Computed values

rhombohedral La$_{2}$AuAl$_{6}$Ge$_{4}$(10-11) surface [R-3m] (7.3 Å thick film) was studied in r²SCAN (remark: doubtful), where its density of states within about 0.2 eV of the Fermi level equals 0.316 states/eV per atom.
monoclinic CdHg$_{2}$Te$_{3}$(0 1 0) surface [Cc] (13.8 Å thick film) was studied in r²SCAN, where its ionization potential equals 5.2 eV.
Within GGA-PBEsol, a neutral aluminum vacancy defect (site 1 of 2) in orthorhombic Al$_{4}$GeSiO$_{10}$ [Amm2] (simulation box of 48 atoms) (remark: doubtful) is found to have a calculated gap between filled and empty levels of 0.056 eV.
Within HSE, orthorhombic Cs$_{2}$ZnSi [Cmcm] is found to have a calculated band gap of 1.1 eV.
Lutetium on the tantalum site in MAX-phase Ta$_{2}$GaC (1 of 16 replaced) was studied in r²SCAN, where its lattice constant a equals 3.122 Å, its lattice constant c equals 13.61 Å, its mean distance from the doped site to its 3 nearest neighbours equals 2.313 Å and its change in volume per atom equals 1.335 %.
A neutral S vacancy (site 2 of 5) in Hf2Ti2S5Se3 [Pm] (24-atom cell) was studied in rVV10, where its density of states within about 0.4 eV of the Fermi level equals 0.486 states/eV per atom.
Within GGA-PBEsol, tetragonal Ta$_{2}$MoCo(1 1 0) surface [P4/mmm] (8.9 Å thick film) is found to have a density of states within about 0.2 eV of the Fermi level of 0.803 states/eV per atom.
Within HSE, monoclinic MgSc$_{2}$CSb [P2/m] is found to have a density of states within about 0.4 eV of the Fermi level of 0.324 states/eV per atom.
Ta3Pd [Pm-3n] was studied in r2SCAN-L, where its density of states within about 0.4 eV of the Fermi level equals 1.001 states/eV per atom.
A (001) film of YAl (about 11 Å thick, with Si for the outermost Al) was studied in GGA-PBEsol, where its mean distance to the nearest neighbour equals 2.754 Å, its height between the outermost atoms equals 8.790 Å and its distance from a replaced site to the nearest atom of the rest of the film equals 2.543 Å.
Na2AlBS4 [C2] was studied in r²SCAN, where its median energy of the optical transitions equals 7.194 eV.
Within rVV10, a neutral lutetium vacancy defect (5-fold site) in monoclinic Lu$_{4}$B$_{3}$C$_{4}$ [P2/m] (simulation box of 44 atoms) is found to have a density of states within about 0.4 eV of the Fermi level of 0.240 states/eV per atom.
A neutral hydrogen vacancy defect in trigonal Cs$_{3}$H$_{2}$F [P-3m1] (simulation box of 24 atoms) was studied in HSE, where its calculated widest gap near the Fermi level equals 2.644 eV, its calculated gap between filled and empty levels equals 0.965 eV, its net spin moment of the cell equals 1 μB and its largest spin moment on one atom equals 0.018 μB.
Within r²SCAN, sodium on the indium site in A15 Nb$_{3}$In (1 of 8 replaced) is found to have a lattice constant a of 5.309 Å, a mean distance from the doped site to its 12 nearest neighbours of 3.007 Å and a change in volume per atom of 0.158 %.
Within r²SCAN, nickel on the iron site (site 5 of 5) in rhombohedral Mn$_{2}$Fe$_{5}$Co [R3m] (dopant: Ni, 20%) is found to have a density of states within about 0.4 eV of the Fermi level of 1.529 states/eV per atom.
Ge substituting for O (site 2 of 5) in β-MgMoO4 [C2/m] (1 in 32) was studied in PBEsol+DMFT, where its largest lasting moment of a d shell in the paramagnet equals 0.910 μB and its largest instantaneous moment of a d shell equals 1.728 μB.